{"formula": "m-hafnium dioxide", "case": "Se incorporated on the O sublattice, on O bonded to 3 Hf at 2.08 Å on average, magnetization 0 μB per cell at charge +2 and 1 μB per cell at charge +1", "xc": "HISS", "remark": "it has rearranged away from the named sites; one charge is never the lowest (negative U); the host also self-traps holes; such values missed their lab check", "emission FWHM at 0 K for hole capture in charge state +1 [eV]": 0.54}